| Crystal | Space group | Functional | Result |
|---|---|---|---|
| TiO | P1 | r2SCAN+U | worst-axis ρ<sub>0λ</sub> 581 ×10⁻¹⁶ Ω m²; transport spin polarization 99 % |
| Ca1 Co1 Ir1 | Imma | DFT (r2SCAN) | B<sub>0</sub> 122 GPa |